According to RPBE ΔSCF on r²SCAN+rVV10 geometries, a surface O atom (bonded to 2 Ru, and to Si of the adsorbate; 0.6 Å above the adsorbate-free surface's top heavy atom) beside reacted Si(nPr)Cl3 (split into C3H7ClSi (on O and Ru) and 2 × Cl (on Ru)) on Ru(0001), with a quarter layer of O in hcp hollows (2×2) (coverage 0.99 per nm²) (remark: its lab check passed, but had no case like this; other products may be lower) has a BE(O 1s) relative to the Fermi edge with single-line experimental calibration of 530.00 eV.
At the harmonic transition-state theory on rev-vdW-DF2 level, the reaction H$_{2}$O* + Cl* → HCl* + OH* on the Al/Rh-terminated RhAl(110) surface (remark: this method missed its lab check on barriers) shows a log10 of the site-normalized forward rate constant in s⁻¹ at unit coverages, 200 °C of 3.6, a log10 of the site-normalized forward rate constant in s⁻¹ at unit coverages, 300 °C of 5.4, a log10 of the site-normalized forward rate constant in s⁻¹ at unit coverages, 400 °C of 6.6 and a log10 of the backward rate constant in site⁻¹ s⁻¹ at 300 °C and unit coverages of 11.3.
According to r²SCAN+rVV10//rev-vdW-DF2, SiBr$_{3}$ on Mo(110) (remark: the same calculation in rev-vdW-DF2 missed its lab check; some starts fell apart, so it may be short-lived) has a ΔE$_{f}$ (vs. HBr(g), SiH$_{4}$(g), H$_{2}$(g)) of -4.00 eV.
According to CCSD(T)//ωB97X-D3(BJ), the gas-phase ion-pair formation e⁻ + InMe2(NSi2H6) → InMe2⁺ + NSi2H6⁻ + e⁻ (remark: not checked against measurements) has a minimum energy thermochemically required for the reaction at 0 K of 6.64 eV.
According to transition-state theory on ωB97M-V//r²SCAN+rVV10 with a CCSD(T) cluster correction, the reaction SiH4(g) + H* → SiH3* + H2(g) (exchange with a surface group; the molecule's Si atom gives one of its own H atoms to the leaving group, and takes the surface's) at a surface Si atom on H-covered Si(001)-2×1, with one Ge atom just under the site (2.36 nm² cell) (remark: not checked against measurements; a lower path may exist) has a log10 r (r in s⁻¹ per free site), from the gas phase at 1 Torr and 400 °C of -12.3, a log10 r (r in s⁻¹ per free site), from the gas phase at 1 Torr and 600 °C of -8.1, a log10 r (r in s⁻¹ per free site), from the gas phase at 1 Torr and 800 °C of -5.4, a log10 r (r in s⁻¹ per free site), from the gas phase at 1 Torr and 1000 °C of -3.6, a log10 of the rate coefficient in s⁻¹ for crossing the barrier out of the adsorbed state at 400 °C of -5.2 and a log10 of the rate coefficient in s⁻¹ for crossing the barrier out of the adsorbed state at 600 °C of -0.8.
At the rev-vdW-DF2 level, the reaction TiBr* + H* → Ti* + HBr* on Al-terminated Al3Ti(110) (remark: this method missed its lab check; the program warned about an electronic state; a lower minimum lies just before the saddle; the saddle is mainly another motion than the bond's breaking) shows a reaction barrier referenced to the separately adsorbed reactants of 2.44 eV.
According to r²SCAN+rVV10, the etch step (*Ge)GeF3 + HCl(g) → *GeH + GeClF3(g) (HCl breaking the last Ge-Ge back bond; once the site has reacted with 2 HF) on dimerized Ge(100)-(2×1) with one terminal Ge-H bond per dimer atom (1.28 nm² surface cell) (remark: its k-points omit Γ, so the gap may be too wide; may include the relief of strain in an etched pit; other bonds change too) has a theoretical band gap E$_{g}$ of the thin slab after reaction (surface states included, any gas-phase product removed) of 1.36 eV.
At the r²SCAN+rVV10 level, polar orthorhombic (Pca21) ZrO2 with Sc on 6.25% of the cation sites and compensating vacancies on 1.56% of the O sites (clamped to the polar phase's (111) plane at +2% biaxial strain, in its own lowest orientation, one quasi-random Zr30Sc2O63 cell) shows a Q$_{Bader}$(Sc), mean of 2.12 e, a Q$_{Bader}$(Zr), mean of 2.69 e and a Q$_{Bader}$(O), mean of -1.35 e.
At the DFT-HSE06 level, a $\mathrm{Fe_{Si}}$ center in Si$_{2}$N$_{2}$O (disilicon dinitride oxide) (space group Cmc2$_{1}$) (charge -1, spin 5/2, about C1 symmetry, nucleus: N with 2 Si at 1.67 to 1.68 Å and 1 Fe at 1.89 Å, 1.89 Å from the atom with the most spin) shows a smallest-magnitude principal value of the ¹⁴N hyperfine tensor of 2.62 MHz, an intermediate-magnitude principal value of the ¹⁴N hyperfine tensor of 4.29 MHz, a principal ¹⁴N hyperfine coupling constant of largest magnitude of 5.86 MHz and a core polarisation term of the ¹⁴N isotropic HFCC of -1.49 MHz.
According to RPBE, Co (space group P63/mmc) (under a constant hydrostatic pressure of 4 GPa, in tension along [2-1-10], other stresses relaxed, stress and strain counted from the hydrostatic state) (remark: not checked against measurements; the functionals may not fail in the same way) has an ideal strength in tension (first peak of the true stress vs. strain curve) of 9.83 GPa and an engineering strain corresponding to the ideal tensile strength of 7.0 %.
At the DFT-HSE06 level, the nitrogen-on-oxygen substitutional defect in amorphous indium-gallium-zinc oxide (In:Ga:Zn molar ratio of 4:1:1) (mean over 4 sites with 3 In around the replaced O) (remark: a learned potential made the glass; not checked against measurements, and a related check on crystals missed; a single hole may be bound too weakly) shows a (+/0) defect level below the bottom of the conduction band of 0.53 eV and a (+/0) defect level above the top of the valence band of 1.66 eV.
According to r²SCAN+rVV10, one K atom on a free-standing graphene monolayer with a divacancy and 4 substitutional O at its rim (transition-state structure for through-plane migration across the sheet) has a deformation energy of the sheet of 2.40 eV.
At the a collision-limit estimate on ωB97M-V//PBE0-D3(BJ) level, the gas-phase reaction GaH3(NH2Me) → GaH3 + MeNH2 (remark: not checked against measurements) shows a log10 k$_{∞}$ (s⁻¹), upper bound, 200 °C of 6.6, a log10 k$_{∞}$ (s⁻¹), upper bound, 300 °C of 8.4 and a log10 k$_{∞}$ (s⁻¹), upper bound, 400 °C of 9.6.
At the transition-state theory on CCSD(T)//PBE0-D3(BJ) level, the gas-phase reaction GaBr3 + HF → GaFBr2 + HBr (remark: not checked against measurements; the saddle lies below the separated products; the barrier from the reactants' complex may be much higher) shows a log10 of the effective first-order rate constant in s⁻¹ for 100 Pa of coreactant at 200 °C of 0.1, a log10 of the effective first-order rate constant in s⁻¹ for 100 Pa of coreactant at 300 °C of 0.6 and a log10 of the effective first-order rate constant in s⁻¹ for 100 Pa of coreactant at 400 °C of 1.0.
At the HSE06-D3(BJ)//r²SCAN+rVV10 with a ωB97M-V cluster correction level, the etch step (*O)2SiF2 + Cl2(g) → (*O)SiClF2 + *OCl (Cl2 breaking the Si-O back bond) on α-quartz SiO2(0001) with 9.7 geminal silanols per nm² (1.44 nm² cell) (remark: r2SCAN+rVV10 missed its lab check on barriers; a ligand bridges two atoms, which the equation doesn't show; a lower path may exist) shows an energy barrier for the reverse reaction of 0.81 eV.
At the DFT-PBEsol level, Ir (iridium) (space group Fm$\bar{3}$m) (under (111)[1$\bar{1}$0] shear, all other stress components relaxed) (remark: not checked against measurements; in r2SCAN an instability sets in before the peak) shows a γ$_{eng}$ at τ$_{peak}$ of 14.9 %.
At the PBE0-D3(BJ)//ωB97X-D3(BJ) level, the gas-phase dissociative ionization e⁻ + PhCN → C7H4N⁺ (SMILES N#Cc1[c]cccc1) + H + 2 e⁻ (parent molecule: benzonitrile) shows a minimum energy thermochemically required for the reaction at 0 K of 13.77 eV.
At the TASK on r²SCAN geometries level, In-doped 4H-SiC (P6₃mc, 3.0×10²¹ cm⁻³, 6.25% of C sites substituted) (r2SCAN cell dimensions of the dopant-free crystal, periodic neutral dopants, h site 4-fold coordinated by Si, local point group 3m, spin-orbit effects excluded) (remark: not checked against measurements; another form is close in energy, and other methods may prefer it) shows a ΔE$_{V}$ on doping (host-core aligned) of -0.307 eV, an unfolded weight at the valence band edge E$_{v}$ of 71 %, a proportion of the VBM wavefunction residing on In of 0.3 % and a minority-spin VBM minus majority-spin VBM of 0.002 eV.
At the DFT-r2SCAN level, O migration by the interstitial mechanism in Ag (space group Fm-3m) (path: the lowest for long-range travel) (remark: a doubtful electronic state; the same calculation in PBEsol missed its lab check) shows a migration volume (positive if pressure raises the barrier) of 2.8 Å3, a rate of change of the diffusion barrier with equibiaxial tensile strain in the (111) plane, lowest value over orientations of -121 meV/%, a strain derivative of the migration barrier for biaxial strain in the (111) plane (tensile positive), maximum over orientations of 14 meV/% and a change in migration barrier per unit tensile strain, uniaxial stress along [100] of -3 meV/%.
According to r²SCAN+rVV10, zinc- and silicon-codoped wurtzite GaN, with 4.17% and 4.17% of cation sites occupied, respectively (zero stress, single Ga$_{44}$Zn$_{2}$Si$_{2}$N$_{48}$ SQS, monodomain state) (remark: not checked against measurements) has an elastic stiffness C$_{11}$ of 363 GPa, an elastic stiffness C$_{12}$ of 137 GPa, an elastic stiffness C$_{13}$ of 99 GPa, an elastic stiffness C$_{33}$ of 404 GPa and an elastic stiffness C$_{44}$ of 97 GPa.
At the DFT-r2SCAN level, an O atom (bonded to 1 In, 1 Ga and 1 Zn; 3.00 Å from the defect) at an O vacancy (charge +2; the missing O was bonded to 1 In, 1 Ga and 1 Zn; nearest metals Zn at 2.2 Å, Ga at 3.0 Å, Zn at 3.4 Å, In at 3.4 Å and Zn at 3.4 Å) in amorphous InGaZnO4 of low density (5.24 g/cm³) (remark: not checked against measurements; a learned potential made the glass; the structure isn't a minimum in HSE06; includes a lasting rearrangement of the glass; without the cell's charged background, about 0.2 eV higher per unit of positive charge; with the core hole its sign may differ) shows an O 1s binding energy shift without final-state effects, relative to the O average in the defect-free film of -0.14 eV and an initial-state O 1s core-level binding energy shift relative to the same atom in the defect-free structure of 0.14 eV.
According to B2GP-PLYP-D3(BJ)//ωB97X-D3(BJ), the gas-phase dissociative ionization e⁻ + SiHBrI → SiBrI⁺ + H + 2 e⁻ (remark: not checked against measurements) has a minimum energy thermochemically required for the reaction at 0 K of 10.89 eV.
At the RPBE on rescaled r²SCAN geometries level, a $\mathrm{C_{i}}$ center in V (vanadium metal) (space group Im$\bar{3}$m) (ground-state site, C–V coordination number 6, carbon uptake from CH$_{4}$ with H$_{2}$ evolution) (remark: the same calculation in r2SCAN missed its lab check on heats of solution; run without spin, though r2SCAN would give the crystal moments) shows a solution energy without ZPE correction of 0.42 eV and a solution energy E$_{sol}$ with r²SCAN ZPE of -0.11 eV.
At the rev-vdW-DF2 level, nitrogen interstitial in the subsurface region of RuAl(100) (Al-terminated) (nitrogen overlayer of 9.8 atoms/nm² (7 per cell), most loosely bound atom at its most stable interstitial site 2.15–4.3 Å deep, others left adsorbed) shows a maximum host displacement Δr$_{max}$ due to all N atoms in the cell of 0.59 Å and a host-lattice strain energy per cell due to all N atoms of 5.43 eV.
According to r²SCAN with half a core hole, an O atom (neighbours Ga at 1.82 Å (which has 4 O), In at 2.06 Å (5 O), In at 2.22 Å (6 O)) in amorphous In-Ga oxide (In:Ga = 3:1) (defect-free, quenched sample 4, 1 eV broadening, energy scale calibrated to ZnO's measured peak) (remark: not checked against measurements; a learned potential made the glass) has an O K-edge XANES peak height (absolute cross section, peak 1 of 3) of 1.03 Mb, a X-ray absorption cross-section σ at the 2nd of 3 O K-edge peaks of 0.70 Mb and a photoabsorption cross-section σ at the 3rd of 3 O K-edge peaks of 0.74 Mb.
At the r²SCAN+rVV10//rev-vdW-DF2 level, SiCl3N(C(CH3)(NCH3))(CH3) adsorbed on Co/Si-terminated CoSi(100) (remark: the same calculation in rev-vdW-DF2 missed its lab check on binding energies; a lower, chelated state may have been missed; the slab's lower magnetic state isn't used) shows an adsorption free energy in the harmonic approximation at 200 °C and 10 Pa of 0.04 eV, an adsorption free energy in the harmonic approximation at 300 °C and 10 Pa of 0.36 eV and an adsorption free energy in the harmonic approximation at 400 °C and 10 Pa of 0.67 eV.
According to ωB97X-D3(BJ), gaseous Lu(OH) (name: hydroxolutetium) has a harmonic frequency 1 of 4 (lowest to highest) of 303 cm-1, a harmonic frequency 2 of 4 (lowest to highest) of 318 cm-1, a harmonic frequency 3 of 4 (lowest to highest) of 654 cm-1 and a harmonic frequency 4 of 4 (lowest to highest) of 4005 cm-1.
At the TASK level, a-HfO$_{2}$/a-In$_{2}$O$_{3}$ interface with a nearby oxygen vacancy (interface 2, depth 6.5 Å into a-In$_{2}$O$_{3}$, 4 indium neighbors) (remark: one site in one model; one charge is only metastable; the glass itself may hold the carrier; not converged with the cell's size; a lower structure may be missing; the same calculation in HSE06 missed its lab check) shows a (+2/+1) charge transition level above the VBM of amorphous In$_{2}$O$_{3}$ of 2.55 eV.
According to ωB97M-V//ωB97X-D3(BJ), the gas-phase proton-transfer reaction GeCl$_{4}$ + HCOOH → GeCl$_{3}$OCHO + HCl has a ratio of the Eckart tunneling-corrected to the uncorrected rate constant for the highest TS at 100 °C of 1.2, a ratio of the Eckart tunneling-corrected to the uncorrected rate constant for the highest TS at 200 °C of 1.1, a ratio of the Eckart tunneling-corrected to the uncorrected rate constant for the highest TS at 300 °C of 1.1 and a ratio of the Eckart tunneling-corrected to the uncorrected rate constant for the highest TS at 400 °C of 1.1.
At the transition-state theory with Eckart tunneling on PW6B95-D3(BJ)//ωB97X-D3(BJ) level, the gas-phase protolysis Ru(dmpd)2 + HCl → Ru(dmpd)Cl + Hdmpd (Hdmpd: 2,4-dimethyl-1,3-pentadiene, dmpd: 2,4-dimethylpentadienyl) (remark: the same calculation in ωB97M-V missed its lab check on rates) shows a log10 k$_{HPL}$ at 100 °C (k in cm³/molecule/s) of -18.7, a log10 k$_{HPL}$ at 200 °C (k in cm³/molecule/s) of -17.6, a log10 k$_{HPL}$ at 300 °C (k in cm³/molecule/s) of -16.8 and a log10 k$_{HPL}$ at 400 °C (k in cm³/molecule/s) of -16.3.
At the DFT-r2SCAN level, a Ga atom (bonded to 4 O; 3.99 Å from the defect) at an O vacancy holding one H (charge +1; as H on metal; the missing O was bonded to 1 In and 2 Ga; nearest metals Ga at 1.8 Å, In at 2.2 Å, Ga at 2.3 Å, Ga at 3.4 Å and Ga at 3.7 Å) in a-InGaO (In:Ga = 1:5) (remark: not checked against measurements; a learned potential made the glass; without the cell's charged background, about 0.2 eV higher per unit of positive charge; with the core hole its sign may differ) shows a Ga 1s binding energy shift without final-state effects, relative to the Ga average in the defect-free film of 0.31 eV and an initial-state Ga 1s core-level binding energy shift relative to the same atom in the defect-free structure of 0.08 eV.
At the r²SCAN-D4//ωB97X-D3(BJ) level, gaseous TiEtCl3 (name: trichloro(ethyl)titanium) (remark: not checked against measurements) shows a vertical ionisation energy (VIE) of 9.73 eV, an AIE of 8.96 eV, a vertical EA of 1.34 eV, an electron affinity (adiabatic) of 1.86 eV and a first VDE of the corresponding monoanion of 2.19 eV.